Calculated properties

DFT-HSE06 predicts that N on O's site next to interstitial H in monoclinic ZrO2 (P21/c) (charge -1, spin 1/2, on the O site with 3 Zr at a mean 2.09 Å, about C1 symmetry, nucleus: Zr with 6 O at 2.13 to 2.28 Å, 1 N at 2.17 Å and 1 H at 2.41 Å, with the most spin) (remark: not checked against measurements; this charge is never the stable one) has a ⁹¹Zr nuclear quadrupole coupling constant (NQCC) of 23.8 MHz and an asymmetry of the EFG tensor of 0.64. PBEsol on HSE06 geometries predicts that a H interstitial complexed with a C dopant on an O site in HfO4Zr (Pc) (polar orthorhombic phase, Hf and Zr in alternate (001) planes, charge 0, spin 1/2, on the O site with 2 Hf and 1 Zr at a mean 2.11 Å, about C1 symmetry, nucleus: Zr with 6 O at 2.05 to 2.29 Å and 1 C at 2.30 Å, 2.3 Å from the atom with the most spin) (remark: this charge is never the stable one) has a ⁹¹Zr nuclear quadrupole coupling constant (NQCC) of -19.4 MHz and a site spin magnetisation (Voronoi-cell integration) of 0.044 electrons.